Simulation summary

AM05 predicts that a (1 0 0) slab of Mg<sub>2</sub>Cd<sub>3</sub>S<sub>3</sub>Se<sub>2</sub> (Imm2, No. 44) (t<sub>film</sub> = 6.2 Å) has a surface energy of 0.5 J/m2.